## isolated neutral Ru–Ba atom pair, lowest-energy state found, separate α and β spatial orbitals
scalar-relativistic r2SCAN results
net number of unpaired electrons at 1 Å: 0.00
net number of unpaired electrons at 1.1 Å: 0.00
net number of unpaired electrons at 1.2 Å: 0.00
net number of unpaired electrons at 1.3 Å: 0.00
net number of unpaired electrons at 1.4 Å: 0.00
net number of unpaired electrons at 1.5 Å: 0.00

## clean (111) facet of Cu, reaction [C2H5S]* + Ru(tmm)(CO)3 → [C2H5S]Ru(tmm)(CO)2* + CO (Ru(tmm)(CO)3 = tricarbonyl(trimethylenemethane)ruthenium) at a full inhibitor layer of ethanethiol (bound by EtSH → C2H5S* + ½ H2; 6.1 per nm²), 1.48 nm² surface unit cell, gas-phase pressure of 10 Pa
transition-state theory on r2SCAN+rVV10 results
remark: not checked against measurements; an upper limit; from a constrained structure, not a true saddle; other bonds change too; the final products' energy is unknown; the true top may be higher; with estimated vibrations
log10 of the site-normalised net rate (s⁻¹) at 150 °C, parallel reactions not considered: -26.6
log10 of the site-normalised net rate (s⁻¹) at 250 °C, parallel reactions not considered: -21.6
log10 of the site-normalised net rate (s⁻¹) at 350 °C, parallel reactions not considered: -18.1

## gas-phase reaction Si(CH3)3(NHSi(CH3)3) + Si(O)(OSiH3)2 → Si(CH3)3(NHSi(OSiH3)2(OSi(CH3)3)), second reactant: a molecular model of a silanone, which is an Si=O; surface modeled: silica
ωB97X-D3(BJ) results
Hirshfeld charge on the less positive Si at the reaction site in the product: 0.46 e
Hirshfeld charge on the more positive Si at the reaction site in the product: 0.57 e

## low-density non-crystalline InGaZnO₄ (mass density 5.53 g/cm³), O atom (bonded to 1 In, 1 Ga and 1 Zn; 2.96 Å from the defect) at an O vacancy (charge 0; the missing O was bonded to 2 In, 1 Ga and 1 Zn; nearest metals Ga at 1.4 Å, Zn at 1.6 Å, In at 2.5 Å, In at 2.9 Å and Ga at 3.1 Å)
HSE06 on r2SCAN geometries results
remark: such values missed their lab check; a learned potential made the glass
oxygen-17 quadrupolar coupling C_Q: 5.83 MHz

## amorphous oxide with a metal composition of In:Ga:Zn = 4:1:1, In atom (bonded to 5 O at 2.05 to 2.19 Å) (the lower in coupling of 2 such), defect-free, melt-quenched sample 4
r2SCAN with semicore states results
remark: such values missed their lab check, which had only other elements; a learned potential made the glass
C_Q(¹¹⁵In): -205 MHz

## Si dangling bond (backed by two Si and one O) with added SH near the interface of HfO2/SiO2 on Si(001), 0.6 Å below the upper SiO₂/Si(001) interface (interface 1), in the Si
r²SCAN results
remark: one site in one model; this method missed its lab check
d(S-H), q = 0: 1.344 Å
ωe of the S-H stretch, charge state 0: 2644 cm^-1
anharmonic S-H stretch wavenumber, charge state 0: 2538 cm^-1
harmonic S–²H stretching frequency, charge state 0: 1899 cm^-1
anharmonic S-deuterium stretching vibrational frequency in the 0 charge state: 1844 cm^-1

## LiF(100), reaction Li* + F* + CH3CN(g) → Li vacancy + LiF(CH3CN)(g) at a top Li atom (originally bonded to 5 F), 1.18 nm² cell
RPBE//r2SCAN+rVV10 results
remark: not checked against measurements
overall reaction energy, normalised to the number of atoms removed: 2.44 eV

## uncovered (111) face of rhodium, Cl atom (in ClMoO2; bonded to Mo) of the adsorbed product of the step MoO2Cl2 → MoO2Cl* + Cl*, adsorbed at an areal density of 1.01/nm²
r2SCAN ΔSCF on r2SCAN+rVV10 geometries results
remark: its lab check passed, but had no case like this; the product may have lower forms
chlorine 2p3/2 electron binding energy below the Fermi level after calibration against a single experimental peak: 198.41 eV